Computed values

| compound | space group | method | computed band gap [eV] |
|---|---|---|---|
| CdMg₂Se₃ | Cmc2₁ | HSE | 2.94 |